First-principles data

| Compound | Space group | Method | K/μ | Speed of longitudinal sound waves [km/s] | Transverse sound velocity [km/s] | Debye velocity [km/s] | Debye temp. [K] | Minimum phonon thermal conductivity [W m⁻¹ K⁻¹] |
|---|---|---|---|---|---|---|---|---|
| GeTeSe | P21/m | r²SCAN+rVV10 | 1.30 | 3.04 | 1.87 | 2.07 | 205 | 0.42 |